DFT results

Calculations on interstitial Mo (Mo_i) in diamond cubic Si (charge +1, spin 1/2, about C3v symmetry, nucleus: Si with 4 Si at 2.35 to 2.36 Å, 4.52 Å from the atom with the most spin, mean of 3 alike) with r2SCAN on HSE06 geometries (remark: sensitive to the k-mesh; the isotropic part lacks core polarization) yield a Fermi-contact hyperfine coupling a for silicon-29 of -5.18 MHz and a b(²⁹Si) (A∥ = a + 2b) of -0.38 MHz. Calculations on Si-site Sb (SbSi) in α-quartz SiO2 (space group P3221) (charge 0, spin 1/2, about C1 symmetry, nucleus: Si with 4 O at 1.60 to 1.63 Å, 3.08 Å from the atom with the most spin) with HSE (remark: the isotropic part lacks core polarization) yield a Fermi-contact hyperfine coupling a for silicon-29 of 10.3 MHz and a b(²⁹Si) (A∥ = a + 2b) of -0.62 MHz. Calculations on the complex formed by interstitial H and the Si vacancy (H_i–V_Si) in zinc-blende Si0.5Ge0.5 (an ordered alloy, charge 0, spin 1/2, about Cs symmetry, nucleus: Si with 4 Ge at 2.40 to 2.41 Å, 2.4 Å from the atom with the most spin, mean of 2 alike) with PBEsol on HSE06 geometries (remark: the isotropic part lacks core polarization) yield a Fermi-contact hyperfine coupling a for silicon-29 of -7.99 MHz and a b(²⁹Si) (A∥ = a + 2b) of -3.46 MHz. Calculations on the complex formed by interstitial O and Si-site C (O_i–C_Si) in β-Si3N4 (charge -1, spin 1/2, about C1 symmetry, nucleus: Si with 4 N at 1.71 to 1.75 Å, 1.71 Å from the atom with the most spin) with PBEsol on HSE06 geometries (remark: this charge is never the stable one; the isotropic part lacks core polarization) yield a Fermi-contact hyperfine coupling a for silicon-29 of 25.7 MHz and a b(²⁹Si) (A∥ = a + 2b) of -0.84 MHz. With r2SCAN on HSE06 geometries, we obtain for a vacancy of O next to a vacancy of Si in HfSiO4 (space group I41/amd) (charge -1, spin 1/2, about C1 symmetry, nucleus: Si with 4 O at 1.62 to 1.63 Å, 3.74 Å from the atom with the most spin) (remark: this charge is never the stable one; the isotropic part lacks core polarization) a Fermi-contact hyperfine coupling a for silicon-29 of -27.4 MHz and a b(²⁹Si) (A∥ = a + 2b) of -2.96 MHz. Calculations on Si-site Zn (ZnSi) in 4H-SiC (space group P63mc) (4H polytype, charge +1, spin 3/2, on the hexagonal site of Si, about C3v symmetry, nucleus: Si with 4 C at 1.87 to 1.89 Å, 1.87 Å from the atom with the most spin, mean of 6 alike) with DD-PBE0 on HSE06 geometries (remark: the isotropic part lacks core polarization) yield a Fermi-contact hyperfine coupling a for silicon-29 of 7.32 MHz and a b(²⁹Si) (A∥ = a + 2b) of -0.58 MHz. With PBEsol on HSE06 geometries, we obtain for an O-on-N antisite defect (ON) in Si2N2O (space group Cmc21) (charge -2, spin 1/2, about C1 symmetry, nucleus: Si with 2 O at 1.66 to 1.78 Å and 2 N at 1.80 to 1.82 Å, with the most spin) (remark: this charge is never the stable one; the isotropic part lacks core polarization) a Fermi-contact hyperfine coupling a for silicon-29 of -526 MHz and a b(²⁹Si) (A∥ = a + 2b) of -25.6 MHz.